Computed values

Within WC, NiFe2 [No. 139] (at 1.5 GPa) is found to have a total magnetic moment per atom of 1.85 Bohr magnetons per atom.

Ni5Pt [No. 164] was studied in PBEsol, where its total magnetic moment per atom equals 0.56 Bohr magnetons per atom.

Within PBE+U, Ca2EuGe3O9 [No. 2] is found to have a total magnetic moment per atom of 0.47 Bohr magnetons per atom.

Within r²SCAN, spinel nickel germanate (+1.5% biaxial strain parallel to (001), zero out-of-plane strain) is found to have a total magnetic moment per atom of 0.57 Bohr magnetons per atom.